DFT results

Within r2SCAN on r2SCAN+rVV10 geometries, a surface Hf atom (bonded to 5 O, and to Cl of the adsorbate; 0.8 Å below the adsorbate-free surface's top heavy atom; one of 2 alike) beside reacted SiCl4 (split into Cl3Si (on Hf and O) and Cl (on Hf)) on clean monoclinic HfO2(001) surface (adsorption density 0.95 nm⁻²) (remark: the surface is metastable, as it has a lower form; includes a rearrangement of the slab; other products may be lower) is found to have a Bader charge on Hf in the ground state of 2.58 e, a QTAIM charge of Hf in the presence of the core hole, including the hole's charge of 2.71 e and a spread of initial-state Hf 4f7/2 binding-energy shifts over like sites (maximum minus minimum) of 0.35 eV.